Computed values

crystal & space group & theory & ΔH$_f$ [eV atom⁻¹] \\
\hline
monoclinic Cs$_6$InO$_3$ & C2/m & r2SCAN+rVV10 & -1.08 \\
GeTe2 & I41/acd & DFT (r2SCAN) & -0.03 \\
triclinic GaSi$_2$PO$_2$N$_4$ & P1 & DFT (r2SCAN) & -1.43 \\
trigonal Mg$_4$W$_3$Mo$_3$O$_{16}$ & P3m1 & DFT (r2SCAN) & -2.43 \\